Formula & Space group & System & Method & Strain-induced change in total energy [meV/atom] & Shear component of the stress tensor [GPa] \\
\hline
Cs2CuBrCl6 & I4/mmm & +1.5% [001]/[100] shear strain & r2SCAN & 0.085 & 0.068 \\